Computed values

With HSE06, we obtain for Y3LuTe2SeS (Pm) a density of states within about 0.2 eV of the Fermi level of 0.257 states/eV per atom.

With PBEsol, we obtain for MnCu4Al5 (P4/mmm) (-0.75% biaxial strain in the (100) plane) (remark: doubtful) a density of states within about 0.2 eV of the Fermi level of 0.349 states/eV per atom and an energy relative to the unstrained cell of 0.741 meV/atom.

Calculations on monoclinic NbTe2 (C2/m) (+2.25% uniaxial strain along [010]) with r²SCAN yield a density of states within about 0.2 eV of the Fermi level of 0.409 states/eV per atom, an energy relative to the unstrained cell of 3.068 meV/atom and a uniaxial stress, positive in tension of 1.647 GPa.

With r2SCAN-L, we obtain for WCu3 (Fm-3m) (-3.6% biaxial strain in the (001) plane, other dimensions held) a density of states within about 0.2 eV of the Fermi level of 0.553 states/eV per atom, a mean Fermi velocity of 3.596 10⁵ m/s, an energy relative to the unstrained cell of 47.06 meV/atom and a mean in-plane stress, positive in tension of -17.39 GPa.

With r²SCAN, we obtain for CoTiVO4 (Cm) a density of states within about 0.2 eV of the Fermi level of 0.279 states/eV per atom and a largest spin moment on one atom of 2.487 μB.

With LDA, we obtain for Sc2PtGa (P4/mmm) a density of states within about 0.2 eV of the Fermi level of 0.481 states/eV per atom and a mean Fermi velocity of 4.723 10⁵ m/s.

With HSE06, we obtain for PuAl3 (Pm-3m) (remark: not the ground state; doubtful) a density of states within about 0.2 eV of the Fermi level of 0.908 states/eV per atom, a spin polarisation near the Fermi level of 61.71 % and a largest spin moment on one atom of 4.831 μB.

Calculations on TaPt6Pb (P4/mmm) with r²SCAN yield a density of states within about 0.2 eV of the Fermi level of 0.487 states/eV per atom, a shear modulus (Hill average) of 48.06 GPa, a Young's modulus (Hill average) of 133.9 GPa, an elastic constant C11 of 308.9 GPa, an elastic constant C12 of 179.0 GPa and an elastic constant C13 of 161.6 GPa.